- ZrTiSi (space group I4/mmm), +2.4% biaxial strain in the (001) plane: PET-OMat-S (machine-learned potential) (remark: without LO-TO splitting) highest zone-center phonon 321 cm-1
- InAlPAs (space group R3m), ε_biax = +0.5% in the (0001) plane: DFT (PBEsol) (remark: without LO-TO splitting) highest zone-center phonon 412 cm-1
- VBrCl (space group P3m1): rVV10 (remark: not the ground state; without LO-TO splitting) highest zone-center phonon 247 cm-1
- Zn4S2SeTe (space group I-42m): MACE-MPA-0 (machine-learned potential) (remark: without LO-TO splitting) highest zone-center phonon 263 cm-1
- FePTe (space group P2₁/c): DFT (PBEsol) (remark: without LO-TO splitting) highest zone-center phonon 443 cm-1
- BaSrCu₂As₂ (space group P3̄m1): MACE-MPA-0 (machine-learned potential) (remark: without LO-TO splitting) highest zone-center phonon 172 cm-1
- ZrPd₃Au₂ (space group Cmmm): EAM (force field) (remark: without LO-TO splitting) highest zone-center phonon 198 cm-1
- L12 Pt₃Ni: MACE-MPA-0 (machine-learned potential) (remark: without LO-TO splitting) highest zone-center phonon 193 cm-1
- ZnRh₂ (space group Fd3̄m): HSE06 hybrid DFT (remark: without LO-TO splitting) highest zone-center phonon 359 cm-1
- Al₅PAsSb₃ (space group R3m): PET-OMat-S (machine-learned potential) (remark: without LO-TO splitting) highest zone-center phonon 412 cm-1
- Na2PbGeSe4 (space group Cm), +2.25% biaxial strain in the (010) plane, other dimensions held: r2SCAN meta-GGA (remark: without LO-TO splitting) highest zone-center phonon 270 cm-1
- RhCu₂In (space group P4/mmm): MACE-MPA-0 (machine-learned potential) (remark: without LO-TO splitting) highest zone-center phonon 198 cm-1